[GGA-PBEsol] Li13Sn5 (P-3m1): near-Fermi-level density of states (DOS, window half-width ≈ 0.4 eV) = 0.186 states/eV per atom
[rigid-ion Morse (force field)] Li₂NiZrO₄ (C2/m, No. 12), -0.8% uniaxial strain along [010]: strain energy per atom = 0.527 meV/atom, uniaxial stress (+ tensile, − compressive) = -2.086 GPa
[r2SCAN+D4+SOC] MgCuBi (P4/nmm, No. 129): near-Fermi-level density of states (DOS, window half-width ≈ 0.2 eV) = 0.179 states/eV per atom
[GGA-PBEsol] MgCdSnGeO₆ (R3, No. 146), +1% uniaxial strain along [1-100]: atomic volume = 11.0 Å3/atom
[GGA-PBEsol] RbSO2F (P21/m), -1% biaxial strain in the (001) plane: strain energy per atom = 0.966 meV/atom, half-trace of the in-plane stress tensor (compression negative) = -0.517 GPa
[GGA-PBEsol] HfZrO₄ (P2₁/c, No. 14): theoretical smallest valence-to-conduction band gap at the same k-point = 3.675 eV
[PET-OMat-S (machine-learned potential)] NdGeSi (Imma, No. 74), -4.5% biaxial strain in the (001) plane (remark: doubtful: it relaxed to a cell whose proportions differ from the given one's by over 8%): atomic volume = 21.1 Å3/atom
[HSE] LaTi2BiO6 (R32): theoretical energy gap = 0.00 eV
[LAK] Sc2Ru2GeSi (Pmn21), on the lattice of Y2Ru2GeSi: theoretical energy gap = 0.00 eV
[optB88-vdW] TaW₂MoS₈ (Pmm2, No. 25): atomic volume = 18.7 Å3/atom
[GGA-PBE] Sc₂PCl₃ (P4/mmm, No. 123), on the lattice of Sc2PBr3: incompressibility = 36 GPa
[GGA-PBE] Cu₂ReBr₆, atomically thin sheet: a-axis lattice constant = 6.769 Å, mean NN distance = 2.395 Å, thickness excluding van der Waals radii = 3.008 Å
[GGA-PBEsol] CaCu5-type SrCu₅ (P6/mmm, No. 191), -2% biaxial strain in the (0001) plane: ε⊥ (normal to the (0001) plane) = 2.033 %
[PET-MAD-S 1.6 (machine-learned potential)] LaCu₄Al₈ (I4/mmm, No. 139): single-crystal elastic constant C44 = 53.24 GPa, ν_VRH = 0.231, longitudinal sound speed in the polycrystalline material = 5.664 km/s, polycrystalline transverse sound velocity = 3.351 km/s, θD from elastic constants = 443.6 K
[optB88-vdW] TiW (R-3m, No. 166): near-Fermi-level density of states (DOS, window half-width ≈ 0.2 eV) = 1.513 states/eV per atom, average vF = 3.775 10⁵ m/s
[GGA-PBEsol] HfTiSe₄ (P-4m2, No. 115), at 2 GPa: a-axis lattice constant = 4.454 Å, lattice parameter c = 6.454 Å, mass density = 7.033 g/cm³, mean NN distance = 2.591 Å, minimum distance from Se to its nearest neighbors = 2.564 Å, maximum distance from Se to its first-shell neighbors = 3.334 Å
[MACE-MPA-0+D3(BJ) (machine-learned potential)] InAlBi₂ (F-43m, No. 216): atomic volume = 34.7 Å3/atom
[GGA-PBE] AuAlO₂ (R-3m, No. 166): formation energy = -1.87 eV/atom
[MACE-MPA-0 (machine-learned potential)] Pb₃ZrNb₂O₉ (Pm, No. 6): formation energy = -2.24 eV/atom
[MACE-MPA-0 (machine-learned potential)] Li₇Mg (P-6m2, No. 187), +2.4% biaxial strain in the (0001) plane: atomic volume = 20.9 Å3/atom
[DFT-LDA] Te₃MoO₁₂ (Cmmm, No. 65): mass density = 5.223 g/cm³, mean NN distance = 1.878 Å, a-axis lattice constant = 7.526 Å, unit-cell parameter b = 15.05 Å, lattice parameter c = 3.765 Å, average of the 6 shortest interatomic distances from the Te site = 1.884 Å
[r2SCAN+D4] Hg5Se2Te3 (Cm), on the lattice of Cd5Se2Te3: theoretical energy gap = 0.00 eV
[GGA-PBEsol] PtCuSn2 (P-3m1), -1.6% biaxial strain in the (0001) plane: ε⊥ (normal to the (0001) plane) = 1.607 %
[GGA-PBEsol] NiTi3 (R-3m): mass density = 5.629 g/cm³, mean NN distance = 2.630 Å, a-axis lattice constant = 2.837 Å, lattice parameter c = 25.68 Å, Ti-site bond distance averaged over the first neighbor shell = 2.744 Å